Within HSE, NbNi2Zn3(110) (space group P4/mmm, #123) (8.1 Å thick layer) is found to have a N(E) within ~0.2 eV of EF of 0.399 states/eV per atom.
Ru12AlGa2 (space group I4/m, #87) was studied in SOGGA, where its N(E) within ~0.4 eV of EF equals 1.146 states/eV per atom and its E_mix (ref. Ru4Ga and Ru4Al, both I4/m) equals -1.178 meV atom⁻¹.